Formula  Space group  Method  net magnetic moment μ [μ_B/atom]
ordered Rb2Hg0.875Zn0.125F4  Pmmm, #47  r2SCAN0  0.00